Computed values

* NbAu2 in P6/mmm, (10-10) surface, 4.0 Å film: DFT-HSE06 (remark: doubtful: it includes the strain energy of another functional's geometry) surface energy 1.84 J/m²
* SrMgPt2Sn in I-4m2, (100) surface, 6.5 Å film: DFT-PBEsol surface energy 1.04 J/m²
* Ga4Sc2La in Immm, (100) face, 8.1 Å film: PET-MAD-S 1.6 (machine-learned potential) surface energy 1.37 J/m²
* Ga2CuPdBa in P4/nmm, (110) face, 10.9 Å film: DFT-HSE06 (remark: doubtful: it includes the strain energy of another functional's geometry) surface energy 0.78 J/m²